With HSE06 on r2SCAN geometries, we obtain for Al substituting for In at the In core of a 90° Shockley partial in InP (F4̄3m) (Burgers vector 1/6⟨112⟩, line along ⟨110⟩, glide plane (111), core structure: glide set, with the double-period reconstruction, one defect per 16.7 Å of line) (remark: the same calculation in r2SCAN missed its lab check in Si) an E_b to the dislocation (E_b > 0 attractive), E_F − E_VBM = 0.82 eV of 0.19 eV and an E_b to the dislocation (E_b > 0 attractive), E_F − E_VBM = 1.35 eV of 0.17 eV.
With HSE06 on r2SCAN geometries, we obtain for Cd on Si's site at the 90° Shockley partial in Si (Fd-3m) (Burgers vector 1/6⟨112⟩, line along ⟨110⟩, glide plane (111), core structure: glide set, with the double-period reconstruction, one defect per 15.4 Å of line) (remark: the same calculation in r2SCAN missed its lab check) an E_b to the dislocation (E_b > 0 attractive), E_F − E_VBM = 0.09 eV of 1.10 eV and an E_b to the dislocation (E_b > 0 attractive), E_F − E_VBM = 0.97 eV of 0.98 eV.